Simulation summary

- 1T-Cl2Fe (P-3m1), isolated sheet, 1-layer: rev-vdW-DF2 WF 5.69 eV
- As2In6PSb3 (P31m): DFT-PBE (remark: doubtful: the k-mesh, or the interpolation on it, may be too coarse) θD^el 203.1 K
- Na2TaNbO6 (P4/mmm): DFT-PBE a-axis lattice constant 3.977 Å, unit-cell edge length c 7.954 Å, density 5.488 g/cm³, average nearest-neighbor distance 2.149 Å, mean Nb–neighbor distance (6 nearest neighbors) 1.987 Å
- PbMg2S3O12 (P63/m), neutral H interstitial, 36-atom cell, from the pure elements: SCAN (remark: doubtful: it includes the strain energy of another functional's geometry) energy of formation 2.38 eV
- GaIn5Te6, isolated sheet: SCAN (remark: doubtful: it includes the strain energy of another functional's geometry) heat of formation -0.37 eV atom⁻¹
- ILiO4 (I4_1/a), isolated sheet, thickness of 3 layers: PBE0@PBE electron affinity (EA) 5.60 eV
- Al6Ga2PAs7 (Cm): DFT-PBE heat of formation -0.46 eV atom⁻¹
- Si3C2Ge (P21): DFT-r2SCAN a-axis lattice constant 3.288 Å, lattice parameter b 5.543 Å, unit-cell edge length c 8.884 Å
- CsRbSnBr6 (F-43m): DFT-PBE average volume per atom 38.3 A^3/atom
- Sb6SeTe8 (Cm), neutral Se-on-Sb antisite (site 2 of 4), 30-atom cell, from the pure elements: PET-MAD-S 1.6 (machine-learned potential) (remark: doubtful: it includes the strain energy of another functional's geometry) energy of formation 1.08 eV
- In2SeS (R3m): PET-OMAD-S+D3(BJ) (machine-learned potential) average volume per atom 25.9 A^3/atom
- In (P6_3/mmc): rSCAN theoretical bandgap energy 0.00 eV [experiment: In (I4/mmm): band gap 0 eV (a metal, no gap)]
- Ge2HfO8Zr (C222): DFT (LDA) (remark: doubtful: it includes the strain energy of another functional's geometry) heat of formation -2.85 eV atom⁻¹
- LiAgCl2 (R-3m), neutral Ag vacancy, 28-atom cell: PW91 (remark: doubtful) net spin magnetization integrated over the cell 0.002 Bohr magnetons, maximum local spin moment 0.000 Bohr magnetons
- (100) Cu5Ni2 surface (C2/m), 4.1 Å thin film: DFT-r2SCAN surface formation energy 2.01 J/m^2
- (110) BeCo surface (Pm-3m), 9.2 Å thin film: DFT-PBE surface formation energy 2.73 J/m^2